diffusion of the pair of substitutional As and a vacancy on Si sites along the (113) twin boundary in C54 TiSi2, with a the shortest axis and c the longest | r²SCAN (remark: not checked against measurements) | point-defect segregation energy from bulk TiSi2 (negative if exothermic): -1.78 eV
diffusion of the pair of substitutional As and a vacancy on Si sites along the coincidence interface of C54 TiSi2(001) with Si-terminated 3C-SiC(111), matched at 3:7 surface cells, rotated by 10.7°, SiC strained by 1.6% and 1%, with a the shortest axis and c the longest | r²SCAN (remark: this method missed its lab check; an idealized interface) | point-defect segregation energy from bulk TiSi2 (negative if exothermic): -2.20 eV